| crystal | case | functional | remark | result |
|---|---|---|---|---|
| H_i in a-In-Ga-Zn-O (In:Ga:Zn = 4:2:3) | - | r²SCAN | a learned potential made the glass; the activation energy is too high, to judge by measurements | standard deviation among samples of the long-range migration barrier measured from the deepest site, charge +1 0.15 eV |
| the aqueous cleavage of the Si-C bond of Si(OH)3-C(SiH3)3 (a cluster model of SiC or SiCO) by acid hydrolysis with H3O⁺ | 3 further explicit waters, etchant at 1 mol/L, associative path | ωB97M-V/C-PCM//B3LYP-D4 | this method missed its lab check; the change with temperature is unreliable; probably too high, as the hydronium must stay beside the bond | base-10 logarithm of the per-bond Eyring rate in s⁻¹ at 80 °C and an etchant concentration of 1 mol L⁻¹ -18.1; base-10 logarithm of the per-bond Eyring rate in s⁻¹ at 160 °C and an etchant concentration of 1 mol L⁻¹ -14.3 |